Computed values

Q: What does LDA on r2SCAN+rVV10 geometries give for an unsupported 6-cation-layer ZrO2 (100) slab cleaved from the antipolar Pbca phase (2 adsorbed HCl per face per 27 Å² surface unit cell, indices based on a 10.1 × 5.3 × 5.1 Å unit cell) (remark: not checked against measurements; the bare film is only metastable)?
A: The ΔE per adsorbed HCl with respect to the clean film (negative when adsorption is favored) is -2.086 eV.

Q: What does LAK with a full core hole on r2SCAN geometries give for an O atom (of a hydroxyl; neighbours Ga at 1.98 Å (which has 5 O), Zn at 2.08 Å (5 O), Zn at 2.25 Å (5 O); H at 0.983 Å; 0.98 Å from the defect) at interstitial H (charge +1; as a hydroxyl; nearest metals Zn at 2.5 Å, Ga at 2.5 Å, Zn at 2.5 Å, Zn at 2.6 Å and Ga at 2.8 Å) in amorphous gallium zinc oxide with an atomic Ga:Zn ratio of 1:1 (1 eV broadening applied, energy calibrant: measured ZnO peak) (remark: such values missed their lab check; a learned potential made the glass; includes a lasting rearrangement of the glass)?
A: The O K-edge XANES onset energy at σ = 0.25 Mb is 533.81 eV, the centroid energy of the O K-edge absorption spectrum between 528 and 548 eV is 539.48 eV, the O K-edge XAS peak position (1st of 2 peaks) is 535.5 eV and the absorption peak position E_peak at the O K edge (peak 2 of 2) is 538.6 eV.

Q: What does r2SCAN give for HfSi2 (hafnium disilicide) [Cmcm, orthorhombic] (C49 structure with c < a < b, shearing of (010) planes toward [001], other stresses fully relaxed)?
A: The volumetric strain at a shear strain of 1.4% is 0.0 %, the volumetric strain at a shear strain of 3.5% is 0.2 %, the volumetric strain at a shear strain of 7% is 0.6 %, the volumetric strain at a shear strain of 10.5% is 1.4 %, the volumetric strain at a shear strain of 14% is 2.3 % and the volumetric strain at a shear strain of 17.5% is 3.3 %.

Task: estimate the optB88-vdW//rev-vdW-DF2 result for the reaction Al(CH3)2ClF* → Al(CH3)2Cl* + F* on Al-terminated D023-ZrAl3(110) (remark: the same calculation in rev-vdW-DF2 missed its lab check).
Answer: activation barrier relative to the adsorbed reactant 0.99 eV

Q: What does r2SCAN give for cubic BN (F-43m) with O at 3.12% of the N positions and a dopant density of 2.7 × 10²¹ /cm³ (neutral dopants in a periodic supercell, undoped r2SCAN lattice parameters, without SOC) (remark: not checked against measurements)?
A: The Fermi energy above the conduction band edge for jellium doping of the pure host to the same electron density is 0.743 eV.

Task: estimate the r2SCAN on r2SCAN+rVV10 geometries result for a Hf atom (in Cl2Hf; bonded to 2 Cl, and to 5 Ti of the surface) of reacted HfCl4 (split into Cl2Hf (on Ti) and 2 × Cl (on Ti)) on pristine Ti(0001) (adsorption density 0.84 nm⁻²) (remark: other products may be lower).
Answer: initial-state Bader charge of Hf (no core hole) 0.38 e, Bader atomic charge q(Hf) in the core-hole final state, hole charge counted -0.10 e and core-hole-induced increase in the adsorbate's Bader electron count (overestimates CT) 1.42

Task: estimate the BEEF-vdW on rev-vdW-DF2 geometries result for an ordered monolayer of the amine C8H19N (R-NH2 → RNH2*, R = octyl) on clean tetragonal W2N(001) with the β-Mo2N structure (5.46 × 10¹⁴ molecules/cm², 1 per cell) (remark: not checked against measurements).
Answer: WF of the uncoated surface 4.18 eV

Q: What does r2SCAN give for Si3N4 (trisilicon tetranitride) [P31c, trigonal] (α-Si3N4-type, shear plane (0001), shear direction [11-20], stress-free in all other components) (remark: the indices depend on the axes' setting, which may be turned 180° about c from the usual one; on a k-mesh that may miss the band edges)?
A: The theoretical energy gap Eg at a shearing strain of 36.8% is 1.38 eV and the theoretical energy gap Eg at a shearing strain of 38.5% is 1.05 eV.